Computed values

* TaMoSi (100) surface [Pnma], 13.6 Å thick: AM05 (remark: doubtful: it includes the strain energy of another functional's geometry) surface energy σ 3.43 J/m2
* Ti6Ga2As [P-62m]: PBEsol+DMFT largest long-lived d-shell local moment in the paramagnetic state 0.177 Bohr magnetons, largest unscreened (instantaneous) d-shell local moment 1.657 Bohr magnetons, effective mass enhancement 1.222